## amorphous Si3N4 with 4.3 NH2 and 4.3 NH per nm², surface N atom (bonded to H and Si, and to Ta of the adsorbate; 1.1 Å below the adsorbate-free surface's top heavy atom) beside intact adsorbed TaCl5, coverage 0.86 per nm²
r2SCAN ΔSCF on r2SCAN+rVV10 geometries results
remark: its lab check passed, but had no case like this; one small patch, and a learned potential made the glass; the surface is metastable, as it has a lower form; a bond of the surface opens
EB(N 1s) (adsorbate-free surface E_vac = 0, calibrated to one experimental line): 401.18 eV
binding energy offset of the nitrogen 1s photoemission peak from the substrate's own peak: 0.16 eV
initial-state contribution to the N 1s core-level shift relative to the substrate peak: 0.38 eV
ΔBE_final(N 1s) vs. substrate peak: -0.22 eV

## amorphous SiO2 with 4.1 OH per nm², N atom (in C12H33HfN4; bonded to H, 2 C and Hf; donating an H bond to O) of reacted Hf(NEtMe)4 (turned into C12H33HfN4 (with H from the slab, on O)), coverage 0.69 per nm²
PBEsol ΔSCF on r2SCAN+rVV10 geometries results
remark: its lab check passed, but had no case like this; one small patch, and a learned potential made the glass; the surface is metastable, as it has a lower form; other products may be lower
EB(N 1s) (adsorbate-free surface E_vac = 0, calibrated to one experimental line): 404.71 eV